Simulation summary

1. HfTi4VN6 [P3m1], N-site O (O(N)) (site 2 of 6), 4.17% O: DFT-PBEsol (remark: doubtful: a reported test of magnetic order or of stability may not show what is said of it) density of states within about 0.4 eV of the Fermi level 0.441 states/eV per atom
2. LaFe4P12 [Im-3]: DFT-PBE density of states within about 0.4 eV of the Fermi level 0.289 states/eV per atom
3. Ta3Mo3Al2C4 [P3m1], Al-site Si (Si(Al)) (site 1 of 2), 25% Si: DFT-PBEsol density of states within about 0.4 eV of the Fermi level 0.508 states/eV per atom
4. AgAl6 [C2/m], Pb substituting for Al (next to 2 Ag and 10 Al), 8.33% Pb: DFT (LDA) density of states within about 0.4 eV of the Fermi level 0.355 states/eV per atom
5. Hf4CN3 [Pm-3m]: DFT-PBE density of states within about 0.4 eV of the Fermi level 0.275 states/eV per atom
6. MoNbS4 [P-6m2], neutral missing Nb atom (V(Nb)), under -1.2% of biaxial strain in the (0001) plane, 24-atom cell: GFN1-xTB (tight binding) density of states within about 0.4 eV of the Fermi level 0.465 states/eV per atom
7. Co2CuAg [Pmm2]: SCAN density of states within about 0.4 eV of the Fermi level 0.531 states/eV per atom, spin polarisation near the Fermi level -50.00 %, largest spin moment on one atom 1.879 μB
8. TaNb2Co8Ni [Pmm2]: DFT (LDA) (remark: doubtful) density of states within about 0.4 eV of the Fermi level 1.073 states/eV per atom, spin polarisation near the Fermi level -5.07 %
9. WVS4 [P-6m2], As substituting for S (next to 3 V), 25% As: DFT-PBE density of states within about 0.4 eV of the Fermi level 0.415 states/eV per atom, spin polarisation near the Fermi level 20.48 %, net spin moment of the cell 0.482 μB, largest spin moment on one atom 0.562 μB
10. TaSi2 [P3112], neutral missing Ta atom (V(Ta)), 27-atom cell: DFT-PBE density of states within about 0.4 eV of the Fermi level 0.298 states/eV per atom
11. Hf3Zr3Al2N2 [Amm2], Al-site Ga (Ga(Al)) (site 1 of 2), 25% Ga: DFT-PBE density of states within about 0.4 eV of the Fermi level 0.534 states/eV per atom
12. HfZrS2Te2 [Pm]: DFT (LDA) density of states within about 0.4 eV of the Fermi level 0.220 states/eV per atom